DFT results

Task: estimate the GW (G₀W₀@PBE) result for GeSi2 (space group P-3m1, #164) (biaxially strained by -2.4% in the (0001) plane).
Answer: computed smallest direct gap 1.857 eV

Task: estimate the HSE06@PBE result for a nanosheet of Bi5SbSeTe8 (under an in-plane biaxial strain of +1%).
Answer: computed smallest direct gap 1.348 eV

Task: estimate the GW (G₀W₀@PBE) result for GeSi (space group P-6m2, #187).
Answer: computed smallest direct gap 0.968 eV

Task: estimate the PBE0@PBE result for antifluorite lithium telluride (under uniaxial strain of +2.25% in the [001] direction, other dimensions fixed).
Answer: computed smallest direct gap 4.445 eV